| formula | symmetry | functional | lowest q = 0 optical phonon frequency ν_opt (minus sign if imaginary) [1/cm] |
|---|---|---|---|
| Mn2AlSi | I4/mmm, no. 139 | PBEsol | 175.9 |